First-principles data

Al1 As3 Ga3 N1 [Pm], -0.5% equibiaxial strain in (001) / DFT-PBEsol / volume 19 Å³ per atom
zirconium(IV) sulfide (ZrS₂) [P6₃mc] / r2SCAN+D3(BJ) / density 3.737 g/cm³ / mean distance to the nearest neighbour 2.563 Å / lattice constant a 3.674 Å / lattice constant c 11.81 Å / mean distance from the Zr site to its 6 nearest neighbours 2.563 Å; vs lab value: ZrS2 (hexagonal, P-3m1): density = 3.87 g/cm³
TaNb4N5 [Amm2] / AM05 / volume 11 Å³ per atom
As3 In6 P2 Sb1 [P-4m2] / DFT-PBEsol / elastic constant C44 34.46 GPa / Poisson's ratio (Hill average) 0.299 / Vickers hardness (empirical estimate) 3.950 GPa / longitudinal speed of sound in a polycrystal 4.118 km/s / transverse speed of sound in a polycrystal 2.205 km/s / elastic Debye temperature 240.8 K
Ca1 Cd1 Mg1 Zn2 [I-4m2] / rVV10 / density of states within about 0.2 eV of the Fermi level 0.517 states/eV per atom
Ac1 H1 Li1 P1 [P4/nmm] / DFT-PBEsol / lowest optical phonon at the zone centre (negative if imaginary) 79.51 cm⁻¹
KSr2O6I [R-3], -0.75% biaxial strain in the (11-20) plane / DFT-PBEsol / lowest optical phonon at the zone centre (negative if imaginary) 94.29 cm⁻¹ / mean electronic relative permittivity 3.338 / long-wavelength refractive index (mean over directions) 1.827
Pd2B [Pnnm], -1.2% biaxial strain in the (100) plane / DFT-r2SCAN / longest distance from Pd to its first shell of neighbours 2.135 Å / strain normal to the (100) plane 1.752 %
Eu2 Hf1 P4 Zr1 [P2/m] / DFT-HSE06 (remark: not the ground state) / formation energy -1.4 eV per atom
stannite Cu2ZnGeS4 [I-42m], +0.8% uniaxial strain along [001] / MACE-MPA-0+D3(BJ) (machine-learned potential) / volume 18 Å³ per atom
Ba1 Cu1 Ga1 Pd1 [R3m] / PET-OMAD-S (machine-learned potential) / bulk modulus 54 GPa
K3Hf2ZrTe6 [Cm] / DFT-HSE06 / calculated band gap 0.0 eV